First-principles data

Q: What does r²SCAN+rVV10 give for the etch step (*O)3Si(OSi(CH3)3) + HF(g) + H2O(g) → (*O)2SiF(OSi(CH3)3) + *OH + H2O(g) (HF breaking the Si-O back bond, with H2O as the proton's relay) on amorphous SiO2 carrying 2.1 O-bound trimethylsilyl groups and 2.1 OH on each square nanometer (Si site with initial Si-O bond lengths of 1.59, 1.61, 1.65 and 1.65 Å, cleavage of the 1.61 Å bond, 1.45 nm² surface cell) (remark: one patch of a glass that a learned potential made; one site of one small amorphous model)?
A: The highest occupied level of the slab relative to the vacuum level before reaction is -7.00 eV, the vacuum-aligned LUMO level of the starting slab is -1.40 eV, the highest occupied energy level of the slab relative to vacuum after the reaction step and removal of any gaseous product is -7.06 eV and the vacuum-aligned lowest unoccupied level of the product slab, free of gaseous products is -1.31 eV.

Q: What does r²SCAN+rVV10 give for the reaction N-H* + Mg(EtCp)2 → N-Mg(EtCp)* + EtCpH (first ligand exchange) on (0001)-oriented beta-Si3N4 with surface concentrations of 6.0 NH2/nm2 and 6.0 NH/nm2 (simulation box cross-sectional area: 1.50 nm2)?
A: The highest occupied level of the slab relative to the vacuum level before the reaction is -4.24 eV, the E_LUMO − E_vac of the slab before reaction is -0.54 eV, the out-of-plane dipole moment change per cell from the starting surface to the transition state (outward positive) is -0.14 e Å and the Hirshfeld (stockholder) charge of the reacting N atom in the transition structure is -0.36 e.

Q: What does r²SCAN+rVV10 give for the etch step (*Si)(*SiH)2Si• + SF4(g) → (*Si)(*SiH)2SiF + SF3(g) (the dangling bond taking F from SF4) on H-covered Si(110) with one adatom bound to each topmost Si (simulation box with 1.25 nm² in-plane area) (remark: its k-points omit Γ, so the gap may be too wide)?
A: The highest occupied level of the slab relative to the vacuum level before reaction is -5.07 eV and the vacuum-aligned LUMO level of the starting slab is -3.87 eV.

Q: What does r²SCAN+rVV10 give for the etch step (*Ge)SiHCl2 + H2O(g) → *GeH + SiHCl2(OH)(g) (H2O breaking the last Si-Ge back bond) on H-covered Ge(111) with one adatom bound to each topmost Ge (simulation box with 1.25 nm² in-plane area) (remark: its k-points omit Γ, so the gap may be too wide)?
A: The highest occupied level of the slab relative to the vacuum level before reaction is -4.91 eV, the vacuum-aligned LUMO level of the starting slab is -3.42 eV and the highest occupied energy level of the slab relative to vacuum after the reaction step and removal of any gaseous product is -4.69 eV.

Q: What does r²SCAN+rVV10 give for the etch step *NH + HBr(g) → Br (held as an anion, near the surface but with no covalent bond to it) + *NH-H (HBr splitting its H-Br bond) on AlN(10-10), with one OH on each top Al and one H on each top N (0.93 nm² cell) (remark: the surface is metastable, as it has a lower form)?
A: The highest occupied level of the slab relative to the vacuum level before reaction is -6.95 eV and the vacuum-aligned LUMO level of the starting slab is -1.85 eV.